Simulation summary

adlayer of NH on Al-terminated γ-TiAl(110), cell cross-section 1.37 nm^2
functional: r2SCAN+rVV10//rev-vdW-DF2
remark: not checked against measurements; the slab's lower magnetic state isn't used
average formation energy per adsorbed species at 0.7 per square nanometre, relative to NH$_{3}$ and H$_{2}$ in the gas phase: -1.08 eV
average formation energy per adsorbed species at 2.2 per square nanometre, relative to NH$_{3}$ and H$_{2}$ in the gas phase: -1.08 eV
average formation energy per adsorbed species at 4.4 per square nanometre, relative to NH$_{3}$ and H$_{2}$ in the gas phase: -1.08 eV
average formation energy per adsorbed species at 6.6 per square nanometre, relative to NH$_{3}$ and H$_{2}$ in the gas phase: -1.04 eV
average formation energy per adsorbed species at 8.8 per square nanometre, relative to NH$_{3}$ and H$_{2}$ in the gas phase: -1.01 eV

dissociation of an isolated TaHCl$_{3}$ molecule into TaHCl$_{2}$ and Cl⁻ upon capture of a free electron
functional: CCSD(T)//ωB97X-D3(BJ)
remark: not checked against measurements
thermodynamic threshold (T = 0 K): 1.01 eV

isolated As⁰–Xe⁰ atom pair, screened-to-unscreened ratio of the internuclear potential, for the lowest state found
functional: scalar-relativistic r2SCAN
remark: not checked against measurements
interatomic screening function at 1.3 Å separation: 0.00346
interatomic screening function at 1.4 Å separation: 0.00259
interatomic screening function at 1.5 Å separation: 0.00192
interatomic screening function at 1.6 Å separation: 0.00142
interatomic screening function at 1.8 Å separation: 0.000769
interatomic screening function at 2 Å separation: 0.000420

amorphous In-Ga-Zn oxide (In:Ga:Zn = 3:1:2), In atom (bonded to 5 O; 2.86 Å from the defect) at interstitial H (charge +1; as a hydroxyl; nearest metals In at 2.4 Å, In at 2.6 Å, In at 2.8 Å, In at 2.9 Å and In at 3.4 Å)
functional: r²SCAN
remark: not checked against measurements; a learned potential made the glass; without the cell's charged background, about 0.2 eV higher per unit of positive charge; with the core hole its sign may differ
initial-state In 1s core-level binding energy shift relative to the In average in the defect-free film: 0.17 eV
initial-state In 1s core-level binding energy shift relative to the same atom in the defect-free structure: -0.03 eV

Zr solute at the Σ5(210)[001] STGB in fcc Cu, areal solute density 1/0.86 nm⁻²
functional: r²SCAN
remark: only its sign was checked against measurements
free-surface minus interface segregation energy per solute atom (Rice-Wang, negative = embrittling), with the most stable site on either fracture surface: 0.65 eV
W$_{sep}$(segregated) − W$_{sep}$(clean), solute at the lowest-energy site on either fracture surface: 0.12 J m⁻²

rutile TiO2 with 2 Al for Ti and 1 O vacancy in 8 formula units, lowest arrangement found, (110) film at 0% biaxial strain, space group Cm, the ideal rutile cell's axes a ≤ b
functional: GGA-PBEsol
remark: the same calculation in PBEsol on the r2SCAN+rVV10 structure missed its lab check
electronic dielectric constant along a: 5.51
high-frequency dielectric constant along b: 5.51
optical-frequency dielectric constant for E ∥ c: 6.46

Mo growth on Mo(110) by thermal ALD, half-cycle A: MoOF$_{4}$, half-cycle B: Si$_{2}$H$_{6}$, doses: 10 Pa for 2 s then 100 Pa for 10 s, with 5 s purges
functional: a mean-field microkinetic model on rev-vdW-DF2 (worse than guessing on published processes)
remark: this model missed its lab check; some by-products' volatility is assumed; by-products leave only because the model's crowding weakens their binding; self-limited growth; the outcome rests on a by-product's vapour pressure, which is very unsure
net Mo GPC at 100 °C: 4.2 atoms/nm²

Ce-alloyed polar Pca2₁ HfO$_{2}$ with Ce on 3.12% of cation sites, fully relaxed at zero stress, one Hf$_{31}$CeO$_{64}$ special quasirandom structure, uniform switching path that exchanges the polar and spacer layers
functional: GGA-PBEsol
remark: not checked against measurements
end-point energy difference of the switching path (final minus initial) at fixed dopant arrangement: 0.0 meV per formula unit
P$_{s}$ = ΔP/2 along the c axis: 53.1 μC/cm²

isolated Cr⁰–Sn⁰ atom pair, lowest-energy spin-unrestricted solution found
functional: scalar-relativistic r2SCAN
⟨S²⟩ value at R = 0.3 Å: 2.19
⟨S²⟩ value at R = 0.35 Å: 0.00
⟨S²⟩ value at R = 0.4 Å: 0.00
⟨S²⟩ value at R = 0.45 Å: 0.75
⟨S²⟩ value at R = 0.5 Å: 0.00
⟨S²⟩ value at R = 0.6 Å: 0.00

anatase titania, H diffusing interstitially, path: the lowest for long-range travel within one plane, charge +1
functional: GGA-PBEsol
remark: not checked against measurements
migration barrier: 0.49 eV

the gas-phase protolysis SiCl4 + HN(CH3)2 → SiCl3N(CH3)2 + HCl
functional: ωB97M-V//ωB97X-D3(BJ)
ΔH of reaction at 298 K: 7.8 kJ/mol
reaction free energy ΔG at 100 °C and 1 bar: 8.8 kJ/mol
reaction free energy ΔG at 200 °C and 1 bar: 9.5 kJ/mol
reaction free energy ΔG at 300 °C and 1 bar: 10.0 kJ/mol
reaction free energy ΔG at 400 °C and 1 bar: 10.5 kJ/mol

cubic gallium(III) arsenide, Pb atom occupying a Ga lattice site
functional: r²SCAN
number of singly occupied orbitals in the +1 charge state: 0.0
number of singly occupied orbitals in the 0 charge state: 1
on-site magnetic moment of Pb in the 0 charge state, integrated over the PAW sphere: 0.10 Bohr magnetons

bare (111)-oriented Cu$_{2}$O surface, ordered monolayer of the thiol C12H26S (R-SH → RS* + H*, R = dodecyl, H* on a surface anion), surface density 3.23 molecules per nm², 1 in each cell
functional: rev-vdW-DF2
remark: this kind of calculation missed its lab check; a non-stoichiometric surface may be more stable; includes a rearrangement of the surface
coating thickness t (highest atom of the surface before coating to highest atom of the monolayer, H ignored): 11.0 Å

gas-phase reaction ZnMe(NHtBu) → ZnMe + NHtBu
functional: a collision-limit estimate on CCSD(T)//PBE0-D3(BJ)
remark: not checked against measurements
log10 k$_{∞}$ (s⁻¹), upper bound, 200 °C: -20.0
log10 k$_{∞}$ (s⁻¹), upper bound, 300 °C: -13.3
log10 k$_{∞}$ (s⁻¹), upper bound, 400 °C: -8.6

gas-phase reaction Mo(C6H6)2 → Mo(C6H6) + C6H6
functional: ωB97M-V//PBE0-D3(BJ)
remark: not checked against measurements; unsure, as CCSD(T) disagrees
molar reaction enthalpy at 298 K: 326.7 kJ/mol

amorphous Ga-Zn oxide (Ga:Zn = 2:1), O atom (neighbours Ga at 1.81 Å (which has 4 O), Zn at 1.88 Å (4 O), Ga at 1.88 Å (3 O); 2.51 Å from the defect) at an O vacancy holding one H (charge 0; as H on metal; the missing O was bonded to 2 Ga and 2 Zn; nearest metals Ga at 1.9 Å, Zn at 2.1 Å, Ga at 2.1 Å, Zn at 3.2 Å and Ga at 3.2 Å)
functional: LAK on r2SCAN geometries
remark: not checked against measurements; a learned potential made the glass; this form is never the stable one in HSE06
¹⁷O isotropic hyperfine coupling constant: -23.8 MHz
smallest-magnitude principal value of the ¹⁷O hyperfine tensor: -16.8 MHz
¹⁷O HFC tensor principal value of intermediate magnitude: -17.0 MHz
oxygen-17 principal hyperfine parameter A of largest magnitude: -37.6 MHz